When orthorhombic MgTe₂O₅ [Pbcn] is calculated with BLYP (remark: of the electrons alone, at long wavelengths), the refractive index is 2.07 and the birefringence is 0.120. When triclinic KAg₂SbS₃ [P-1] (geometry optimized with r2SCAN) is calculated with mBJ, the calculated least direct gap is 2.24 eV.